{"compound": "Ba₃SiS₄O", "space_group": "No. 160", "method": "TASK", "remark": "doubtful", "hole eff. mass (directional harmonic avg.) [m0]": 1.458}
{"compound": "Cs₂SnCl₄Br₂", "space_group": "No. 139", "method": "r2SCAN", "formation energy per atom [eV per atom]": -1.72}
{"compound": "Ag3AlGa2O6", "space_group": "C2/m", "system": "+1% uniaxial strain along [001]", "method": "PBEsol", "lowest optical phonon frequency at Γ (imaginary shown as negative) [cm-1]": 87.22}
{"compound": "Sr2MnO2Cl2", "space_group": "I4/mmm", "system": "-0.8% uniaxial strain along [001]", "method": "r2SCAN", "lowest optical phonon frequency at Γ (imaginary shown as negative) [cm-1]": 88.59}
{"compound": "BaSrTlTaO₆", "space_group": "No. 216", "method": "BEEF-vdW", "formation energy per atom [eV per atom]": -2.45}
{"compound": "SnGe7C4", "space_group": "C2", "method": "r2SCAN", "formation energy per atom [eV per atom]": 0.59}
{"compound": "MgGe₂Zn₂O₅", "space_group": "No. 160", "method": "LDA", "remark": "doubtful: it includes the strain energy of another functional's geometry", "formation energy per atom [eV per atom]": -1.44}
{"compound": "AgCuZnGeSe4", "space_group": "I-4", "system": "on the lattice of AgCuZnSnSe4", "method": "r2SCAN", "nearest-neighbor distance averaged over all atoms [Å]": 2.483, "⟨d⟩ from the Ge site to its 4 NNs [Å]": 2.442}
{"compound": "CsLaTeSe", "space_group": "No. 160", "method": "r2SCAN", "low-frequency dielectric constant": 11.9}
{"compound": "ZnInGaTe₂Se₂", "space_group": "No. 5", "method": "r2SCAN", "atomic volume [Å³/atom]": 29.2}
{"compound": "KGaC₂O₆", "space_group": "No. 148", "method": "PBEsol", "remark": "without LO-TO splitting", "highest optical phonon frequency at Γ [cm-1]": 1404}
{"compound": "MnFeSe₂", "space_group": "No. 115", "system": "in the unit cell of MnFeS₂", "method": "HSE06", "net magnetic moment μ [μ_B/atom]": 1.75}
{"compound": "VRu₂Zn", "space_group": "No. 123", "method": "r2SCAN", "remark": "without LO-TO splitting", "highest optical phonon frequency at Γ [cm-1]": 272}
{"compound": "Tl₂HSeBr", "space_group": "No. 11", "system": "+2.4% equibiaxial strain in (001), other strain components zero", "method": "HSE06", "theoretical Eg^dir [eV]": 2.320}
{"compound": "Y₂AgAl₇", "space_group": "No. 115", "method": "PET-MAD-S 1.6 (machine-learned potential)", "lowest optical phonon frequency at Γ (imaginary shown as negative) [cm-1]": 50.71}
{"compound": "Ba₃Sr₃B₂P₂O₆", "space_group": "No. 187", "method": "GW (G0W0@HSE06)", "theoretical bandgap energy [eV]": 3.39}